Calculated properties

Calculations on indium gallium phosphide (In₆GaP₇) in R3m with GFN1-xTB (tight binding) yield a cell volume per atom of 25.9 Å3/atom.

Calculations on ordered Si₀.₅Ge₀.₅ in R3̄m (+3% biaxial (101̄0) strain at constant perpendicular cell length) with Tersoff (force field) yield a strain-induced change in total energy of 23.68 meV/atom and a mean in-plane stress σ∥ (positive = tensile) of 5.571 GPa.

Calculations on Mn₂FeCo intermetallic in P4/mmm (uniaxial [001] strain of -2%) with LDA (VWN) (remark: doubtful: it includes the strain energy of another functional's geometry) yield a strain-induced change in total energy of -1.126 meV/atom.

Calculations on PbFCl-type SrFCl (+3% strain along the [100] axis, no transverse cell relaxation) with PET-MAD-S 1.6 (machine-learned potential) yield a strain-induced change in total energy of 4.853 meV/atom and a σ (uniaxial, tension positive) of 2.549 GPa.

Calculations on ordered Zn₀.₂₅Cd₀.₇₅S in P4̄3m (ordered, space group P4̄2m) with Stillinger-Weber (force field) yield an energy relative to the P4̄3m ordering of 0.000 meV/atom.

With MACE-MPA-0 (machine-learned potential), we obtain for indium gallium aluminum phosphide (InGaAlP₃) in P3m1 (P3m1 chemical order, 0% hetero-pairs) an energy relative to the P3m1 ordering with 33% unlike pairs of 1.270 meV/atom.

With MACE-MPA-0 (machine-learned potential), we obtain for Ge2 Se1 Sn2 Te3 in P4/mmm a min. optical phonon freq. at Γ (imag. as negative) of -99.32 cm-1.

With PBEsol+D3, we obtain for magnesium cadmium zinc oxide (MgCdZn₂O₄) in Amm2 an energy relative to the Pm ordering of -1.813 meV/atom.